Calculated properties

H2SSe3Y2 in No. 6 was studied in HSE06+D3, where its highest zone-centre vibration of the computed cell equals 2417 cm⁻¹ and its energy of mixing from YHSe2 and YHS2 in the Pmn21 structure equals 13.83 meV/atom.

Within Tersoff (force field), BC8 Ge is found to have a highest zone-centre vibration of the computed cell of 300.1 cm⁻¹.

Mg3NiO4 in No. 221 (+3% uniaxial strain along [110]) was studied in r²SCAN, where its highest zone-centre vibration of the computed cell equals 564.9 cm⁻¹, its largest spin moment on one atom equals 1.577 μB, its energy relative to the unstrained cell equals 7.704 meV/atom and its uniaxial stress, positive in tension equals 8.781 GPa.

Rb2PdTe2 in Immm was studied in SG4, where its highest zone-centre vibration of the computed cell equals 203.4 cm⁻¹.